Calculated properties

Task: estimate the r²SCAN+rVV10 result for the band of the antisymmetric Mo-Cl stretch of Cl bonded to Mo (the higher in wavenumber of 2 such; one mode per cell) at the reacting site before the step O-MoCl4* + H2O + H2O → O-MoCl3(OH)* + HCl + H2O (earlier: MoCl5 binds at O-H and loses Cl as HCl) on SiO2(101) (α-cristobalite, 4.9 single silanols/nm²) (1.6 nm² cell) (remark: such values missed their lab check in r2SCAN+rVV10).
Answer: band position (harmonic approximation) 434 cm^-1

Q: What does r2SCAN give for the point defect V_Si in beta-Si3N4 (P6_3/m, No. 176) (net spin 0 μB at charge -2 and 1 μB at charge -3) (remark: this method missed its lab check)?
A: The trap level Et − Ev (2-/3-) is 2.10 eV and the trap depth Ec − Et (2-/3-) is 2.88 eV.